{"compound": "Nb5S2", "space_group": "P-1", "system": "neutral missing niobium atom (13-fold site), 28-atom simulation cell", "method": "AM05", "density of states N(E) averaged over approximately EF ± 0.4 eV [states/eV per atom]": 0.716}
{"compound": "ScAgTe2 (11-20) surface", "space_group": "R3m", "system": "film thickness 8.4 Å", "method": "HSE06", "γ_surf [J/m^2]": 0.3}
{"compound": "ZrMoSi (001) surface", "space_group": "Pnma", "system": "film thickness 16.3 Å", "method": "r²SCAN", "γ_surf [J/m^2]": 2.5}
{"compound": "α-ZrSi", "space_group": "Pnma", "measured": "band gap 0 eV (B27, metallic, no gap)", "method": "HSE03", "calculated bandgap [eV]": 0.0}
{"compound": "Cr3GeC", "space_group": "Cmcm", "system": "neutral antisite carbon on the germanium sublattice, 30-atom simulation cell", "method": "r²SCAN", "remark": "doubtful", "mean radial shift ⟨Δr⟩ of the defect's first neighbours (negative if inward) [Å]": -0.221, "displacement d_max of the most displaced host atom [Å]": 0.425}
{"compound": "Sr2CaMg3", "system": "(110) film, about 9 Å thick (on the ordered crystal's own axes), with Ba for the outermost Ca", "method": "optB86b-vdW", "density of states N(E) averaged over approximately EF ± 0.2 eV [states/eV per atom]": 1.181}
{"compound": "Fe3Ga2", "space_group": "R-3m", "system": "(10-11) surface, 4.2 Å film", "method": "PBEsol+SOC", "density of states N(E) averaged over approximately EF ± 0.2 eV [states/eV per atom]": 0.995, "maximum site-projected spin moment [Bohr magnetons]": 2.763, "largest single-atom μ_orb (magnitude) [Bohr magnetons]": 0.084}
{"compound": "ScVO4 (010) surface", "space_group": "P2/c", "system": "film thickness 5.2 Å", "method": "r²SCAN", "ionization energy [eV]": 8.1}
{"compound": "La2Ru4AlIn3B2", "space_group": "I4mm", "method": "r²SCAN", "D_calc [g/cm³]": 8.140, "mean nearest-neighbour distance [Å]": 2.446, "unit-cell edge length a [Å]": 6.061, "lattice parameter c [Å]": 11.94, "mean interatomic distance between aluminum and its 6 nearest neighbouring atoms [Å]": 2.664, "mean interatomic distance between indium and its 6 nearest neighbouring atoms [Å]": 2.799}
{"compound": "CaLaCo4Ge4 (101) surface", "space_group": "P4/mmm", "system": "film thickness 14.8 Å", "method": "r²SCAN", "mean nearest-neighbour distance [Å]": 2.420, "z_max − z_min of the slab's atomic positions [Å]": 14.03, "smallest interatomic separation [Å]": 2.167}
{"compound": "Co3Ga2Sn2", "space_group": "C2/m", "method": "r²SCAN", "unit-cell edge length a [Å]": 5.950, "cell length b [Å]": 11.86, "lattice parameter c [Å]": 4.329, "D_calc [g/cm³]": 8.793, "mean nearest-neighbour distance [Å]": 2.495, "mean interatomic distance between tin and its 12 nearest neighbouring atoms [Å]": 2.788}
{"compound": "V2Ru", "space_group": "I4/mmm", "system": "osmium on the ruthenium site, 1-in-9 replacement", "method": "r²SCAN+rVV10", "substitutional energy [eV]": -0.1}
{"compound": "CaYSe2", "space_group": "P4/mmm", "method": "PBEsol", "formation enthalpy [eV/atom]": -1.9}
{"compound": "ordered Si0.5Sn0.5 (110) surface", "space_group": "I213", "system": "H-terminated 10.1 Å slab", "method": "r²SCAN", "ionization energy [eV]": 4.6}
{"compound": "SiTe", "space_group": "Cmc21", "system": "sheet, number of layers: 2", "method": "rVV10", "E_vac − E_CBM [eV]": 4.3}
{"compound": "In2Cu2Hf2Se5S", "space_group": "Pm", "method": "PET-OMat-S (machine-learned potential)", "shear modulus (VRH average) [GPa]": 19.01, "Hill Young's modulus EH [GPa]": 48.57, "frequency of the highest optical mode at Γ in the computed cell [cm⁻¹]": 291.9, "alloy formation enthalpy from the P21/m parent compounds InCuHfSe3 and InCuHfS3 [meV per atom]": 1.435, "Hill-averaged Poisson ratio": 0.278, "longitudinal sound velocity vl (polycrystalline) [km/s]": 3.091}
{"compound": "Sc2TiSnN", "space_group": "P4/mmm", "system": "phosphorus on the nitrogen site, 1-in-6 replacement", "method": "HSE06", "substitutional energy [eV]": 2.0}
{"compound": "Ti2RuCoSi2 (100) surface", "space_group": "Pmn21", "system": "film thickness 3.8 Å", "method": "r²SCAN+rVV10", "WF [eV]": 4.1}
{"compound": "B8 MgTe", "system": "titanium on the magnesium site, 1-in-36 replacement", "method": "r²SCAN", "total spin magnetic moment of the cell [Bohr magnetons]": 2, "maximum site-projected spin moment [Bohr magnetons]": 1.669}
{"compound": "Rh2NiAl4 (11-20) surface", "space_group": "R-3m", "system": "film thickness 10.3 Å", "method": "HSE06", "calculated bandgap [eV]": 0.0}
{"compound": "NaH3ZnO3 (110) surface", "space_group": "P42bc", "system": "film thickness 7.6 Å", "method": "MS-PBEl", "remark": "doubtful: it includes the strain energy of another functional's geometry", "γ_surf [J/m^2]": 0.5}
{"compound": "Pt2Cu3Al4", "space_group": "P2/m", "method": "r²SCAN", "unit-cell edge length a [Å]": 5.075, "cell length b [Å]": 4.065, "lattice parameter c [Å]": 6.812}
{"compound": "BiSbSeTe2", "space_group": "R3m", "system": "sheet, number of layers: 3", "method": "rev-vdW-DF2", "me* [m_0]": 0.09}
{"compound": "MgLi3", "space_group": "Pm-3m", "system": "Pb substituting for Li, 1 in 24", "method": "PBEsol+D3(BJ)", "remark": "doubtful: it includes the strain energy of another functional's geometry", "substitutional energy [eV]": -1.2}